Calculated properties

Formula & Case & Method & Remark & Δ_rH(298 K) [eV] \\
\hline
reaction Cu(P(CH3)3)Cp(g) + 1/2 chd(g) → Cu(s) + 1/2 C6H6(g) + CpH(g) + P(CH3)3(g) & chd: 1,3-cyclohexadiene & CCSD(T) with measured sublimation enthalpies & - & 0.15 \\
reaction Ir(MeCp)(chd)(g) + 9/2 CH3OH(g) → Ir(s) + 6 C2H4(g) + 9/2 HCHO(g) & chd: 1,3-cyclohexadiene & ωB97M-V with measured sublimation enthalpies & this method missed its lab check & 5.42 \\